First-principles data

crystal & symmetry & system & theory & remark & core energy (core radius b) [eV/Å] & line energy (core and elastic parts) [eV/Å] & prelogarithmic elastic factor [eV/Å] & excess volume per unit length [Å³/Å] \\
\hline
elemental tantalum & Im$\bar{3}$m & mixed edge-screw dislocation with b = 1/2⟨111⟩ and its line at 71° to the Burgers vector, b = 1/2⟨111⟩, line direction ⟨111⟩, slip plane (110), periodic dislocation dipole, core separation 23 Å & PBEsol & not checked against measurements & 0.361 & 1.114 & 0.403 & 1.4 \\